DFT results

amorphous InGaZnO4 (cooled at 270 K/ps), O atom (bonded to 1 In, 1 Ga and 2 Zn; 4.00 Å from the defect) at interstitial H (charge -1; as a hydroxyl; nearest metals Zn at 2.5 Å, Ga at 2.6 Å, Zn at 2.6 Å, Ga at 2.8 Å and In at 2.8 Å) by LAK on r²SCAN geometries (remark: such values missed their lab check; a learned potential made the glass; it may ionize in a larger cell; metals trap two of the electrons, and in HSE06 such forms are almost never as stable as charge +1) → ¹⁷O quadrupolar coupling constant C_Q 2.36 MHz